First-principles data

Calculations on the (010) surface of ordered In0.25Ga0.75As (Cm, no. 8) (film 10.2 angstroms in thickness) with DFT (PBEsol) yield a surface energy of 0.54 J/m².

Calculations on the (100) surface of VMoCo2Si2 (Pmn21) (5.3 Å film) with DFT (PBEsol) yield a surface energy of 3.26 J/m².

With WC, we obtain for the (101) surface of L10 FePt (film 17.5 angstroms in thickness) (remark: doubtful: it includes the strain energy of another functional's geometry) a surface energy of 2.08 J/m².

With PET-MAD-S 1.6 (machine-learned potential), we obtain for the (100) surface of MoGeSi (Cmmm) (4.6 Å film) a surface energy of 1.86 J/m².

Calculations on the (100) surface of ordered NiGe0.5Si0.5 (Pmn2_1, no. 31) (film 8.4 angstroms in thickness) with DFT-LDA (remark: doubtful: it includes the strain energy of another functional's geometry) yield a surface energy of 2.07 J/m².

With PET-OMAD-S (machine-learned potential), we obtain for the (10-10) surface of hafnium zirconium nitride HfZr2N3 (P-3m1, no. 164) (film 8.4 angstroms in thickness) a surface energy of 2.80 J/m².

Calculations on the (0001) surface of Mn-Ir compound Mn3Ir (P6_3/mmc, no. 194) (film 4.0 angstroms in thickness) with PET-MAD-S 1.6 (machine-learned potential) yield a surface energy of 2.77 J/m².

Calculations on the (110) surface of L21 ScAu2In (film 9.5 angstroms in thickness) with DFT (PBEsol) yield a surface energy of 1.13 J/m².

Calculations on the (001) surface of CsGaS2-mC16 (C2/c, no. 15) (film 13.8 angstroms in thickness) with PBE+D3(BJ) (remark: doubtful: it includes the strain energy of another functional's geometry) yield a surface energy of 0.48 J/m².

With DFT (PBE), we obtain for the (100) surface of ordered Ta0.25Nb0.75N (Imm2, no. 44) (film 7.4 angstroms in thickness) (remark: doubtful: it includes the strain energy of another functional's geometry) a surface energy of 2.70 J/m².

Calculations on the (001) surface of gold antimonide AuSb2 (Pa-3, no. 205) (film 10.0 angstroms in thickness) with DFT (PBEsol) yield a surface energy of 0.45 J/m².

With PET-MAD-S 1.6 (machine-learned potential), we obtain for the (11-20) surface of B2NP (R3m, no. 160) (film 5.8 angstroms in thickness) a surface energy of -0.03 J/m².

With DFT (PBEsol), we obtain for the (010) surface of alpha-PbF2 (film 3.9 angstroms in thickness) a surface energy of 0.20 J/m².

With EAM (force field), we obtain for the (100) surface of Ni-Fe compound NiFe (P4/nmm, no. 129) (film 3.7 angstroms in thickness) a surface energy of 2.01 J/m².

Calculations on the (10-10) surface of Co-Zn compound CoZn (P6_3/mmc, no. 194) (film 6.8 angstroms in thickness) with DFT (PBE) yield a surface energy of 1.13 J/m².

With PET-OMat-S (machine-learned potential), we obtain for the (100) surface of Au3In (Pmmn) (7.1 Å film) a surface energy of 0.54 J/m².

With DFT (PBEsol), we obtain for the (110) surface of Pb3S2Se (I4/mmm, no. 139) (film 6.0 angstroms in thickness) a surface energy of 0.18 J/m².

With WC, we obtain for the (10-10) surface of SiC (P6_3/mmc, no. 194) (film 7.4 angstroms in thickness) (remark: doubtful: it includes the strain energy of another functional's geometry) a surface energy of 3.20 J/m². When SiC (hexagonal, P63mc) is measured, the mean surface energy is 3 J/m².

Calculations on the (100) surface of löllingite (FeAs2) (film 7.9 angstroms in thickness) with DFT-LDA (remark: doubtful: it includes the strain energy of another functional's geometry) yield a surface energy of 2.45 J/m².

With DFT (PBE), we obtain for the (010) surface of TiO2 (Pnma) (3.8 Å film) a surface energy of 0.30 J/m². As measured, TiO2 (rutile, P42/mnm) has a mean surface energy of 2.2 J/m² (surface enthalpy).

Calculations on the (110) surface of Co-Pt-Ni compound CoPt2Ni (Pmmm, no. 47) (film 4.3 angstroms in thickness) with PW91 (remark: doubtful: it includes the strain energy of another functional's geometry) yield a surface energy of 1.86 J/m².

Calculations on the (010) surface of ordered W0.5Mo0.5 (Cmmm, no. 65) (film 4.4 angstroms in thickness) with DFT-LDA (remark: doubtful: it includes the strain energy of another functional's geometry) yield a surface energy of 3.28 J/m².

Calculations on the (010) surface of In2GaAl3P3As3 (Cm, no. 8) (film 6.1 angstroms in thickness) with DFT (PBEsol) yield a surface energy of 0.82 J/m².

Calculations on the (11-20) surface of Co-Al compound Co2Al (P-3m1, no. 164) (film 5.9 angstroms in thickness) with DFT (PBEsol) yield a surface energy of 2.39 J/m².